Simulation summary

DFT (PBE) run on VGdO4 [#141] finished: CBM effective mass = 1.10 mₑ
SCAN run on SnTiSe4 [#164], biaxially strained by +1.5% in the (0001) plane finished: N(E) within ~0.2 eV of EF = 0.125 states/eV per atom
DFT (PBEsol) run on GaAlN2 [Pmc21] finished: mean atomic volume = 10.9 Å^3/atom
DFT (PBE) run on Ga2InSb3 [#44] (remark: doubtful) finished: isotropic shear modulus μ (Hill approximation) = 23.93 GPa, VRH Young's modulus = 60.26 GPa, Poisson's ratio (Hill) = 0.259, empirically estimated Vickers hardness = 3.613 GPa, longitudinal wave speed cL in a polycrystal = 3.712 km s⁻¹, speed of sound (shear waves, polycrystal) = 2.116 km s⁻¹